O vacancy near the Si4O5N2-on-Si(001) interface after F addition to the defect, 4.7 Å into the amorphous Si4O5N2 from interface 1; HSE06 (remark: one site in one model; its depth differs with its charge; not checked against measurements); binding energy of F relative to an interstitial F 4.7 Å into the amorphous Si4O5N2, EF at the conduction-band minimum of Si (positive = bound) 1.66 eV